Formula & Symmetry & Case & Theory & Remark & Result \\
\hline
B2 RuAl & Pm-3m & Cu on Al's site & PBEsol & not checked against measurements & relaxation volume -1.5 Å³; slope of the defect formation energy versus biaxial strain in the (001) plane (tensile positive) 22 meV/%; strain coefficient of the formation energy for uniaxial stress along [100], tension positive 7 meV/% \\
hafnium zirconate & Pc, No. 7 & Mg$_\text{Hf}$, spin-polarized, total moment 1 μB at charge state -1 and 0 μB at charge state -2 & HSE06 & one charge is never the lowest (negative U); such energies were too low in their lab check & E$_{em}$^vert (e⁻ capture, initial q = -1) 3.11 eV \\
two-atom system of uncharged Be and Te in free space & - & lowest electronic state found, relative to the separated-atom limit & scalar-relativistic CCSD(T) & not checked against measurements & interatomic potential energy U(r) at r = 0.9 Å 67.74 eV; interatomic potential energy U(r) at r = 1 Å 44.94 eV; interatomic potential energy U(r) at r = 1.1 Å 30.21 eV; interatomic potential energy U(r) at r = 1.2 Å 20.10 eV; interatomic potential energy U(r) at r = 1.3 Å 12.89 eV; interatomic potential energy U(r) at r = 1.4 Å 7.708 eV \\
amorphous In-Ga-Zn oxide (In:Ga:Zn = 5:1:6) & - & In atom (bonded to 5 O; 2.63 Å from the defect) at interstitial H (charge -1; as a hydroxyl; nearest metals Zn at 2.5 Å, In at 2.6 Å, In at 2.6 Å, Ga at 2.7 Å and Zn at 2.9 Å) & r2SCAN & such values missed their lab check, which had only other elements; a learned potential made the glass; it may ionize in a larger cell; metals trap two of the electrons, and in HSE06 such forms are almost never as stable as charge +1; the sign means little, as η is near 1 & ¹¹⁵In C_Q -140 MHz; EFG asymmetry parameter η 0.98 \\
Si(001)-(2×1) with spectator H adatoms and a single P atom in the closest equivalent top-layer site without a direct bond to the reaction site & - & reaction SiHCl3(g) → SiHCl2* + Cl* (dissociative adsorption) at the two atoms of one dimer (bare Si and bare Si), P site unoccupied by H, 2.36 nm² periodic cell & RPBE//r2SCAN+rVV10 & r2SCAN+rVV10 missed its lab check on barriers & surface reaction barrier from the adsorbed reactant, E$_{act}$ 0.29 eV; apparent activation energy (TS relative to the separated reactants) 0.40 eV; reverse activation energy 1.95 eV; overall energy barrier (largest rise from any state to a later one) 0.40 eV \\
an extra Mo atom in amorphous Nb2O5 & - & mean over cells' lowest sites & HSE06 on r2SCAN geometries & not checked against measurements; a learned potential made the glass & E(+6/+5) - E$_{VBM}$ 2.43 eV; E(+5/+2) - E$_{VBM}$ 3.32 eV; E(+2/+1) - E$_{VBM}$ 3.35 eV; E(+1/0) - E$_{VBM}$ 3.69 eV \\
NiCl$_{2}$(10$\bar{1}$4) surface & - & reaction Ni* + PF3(g) → Ni(PF3)* at a top Ni atom (originally bonded to 5 Cl), 1.44 nm² surface cell & rev-vdW-DF2//r2SCAN+rVV10 & not checked against measurements & ligand uptake energy (negative = exothermic) -0.69 eV \\
NbIr & P4/mmm, No. 123 & r2SCAN-relaxed structure & PBEsol + Boltzmann transport with a constant mean free path & the same calculation in r2SCAN missed its lab check; the lattice has imaginary phonons at 295 K in one or more functionals & Hall carrier concentration n$_{H}$ at 295 K (from the magnitude of the mean R$_{H}$) 9.10 ×10²² cm⁻³; Hall mobility per nm of mean free path at 295 K 1.18 cm²/(V s) \\
yttrium-doped tetragonal ZrO$_{2}$ (space group P42/nmc) with Y on 6.25% of its cation sites and compensating vacancies on 1.56% of its O sites & - & -2% biaxial strain relative to the polar phase's (111) plane, lowest-energy orientation for this phase, one Zr$_{30}$Y$_{2}$O$_{63}$ SQS cell & r2SCAN+rVV10 & not checked against measurements & shortest lattice parameter of the pseudocubic cell 5.077 Å; intermediate axis length of the pseudocubic unit cell 5.087 Å; largest pseudocubic lattice parameter 5.192 Å \\
IGZO & R3m, No. 160 & Sr$_\text{In}$ & r2SCAN & - & d$_{min}$(Sr–O), q = 0 2.40 Å; Δr(Sr) from the lattice site, q = 0 0.06 Å; d$_{min}$(Sr–O), q = -1 2.42 Å; Δr(Sr) from the lattice site, q = -1 0.03 Å \\
SiF$_{4}$ adsorbate on IrSi(011) with Si termination, indexed with axes b < a < c & - & - & rev-vdW-DF2 & - & longest intra-adsorbate F-Si bond length 1.58 Å \\
gas-phase EI fragmentation pathway Si$_{2}$H$_{5}$ + e⁻ → [SiH$_{2}$]⁺ + SiH$_{3}$ + 2e⁻ & - & - & ωB97M-V//ωB97X-D3(BJ) & not checked against measurements & E$_{th}$ (thermochemical, 0 K) 11.35 eV \\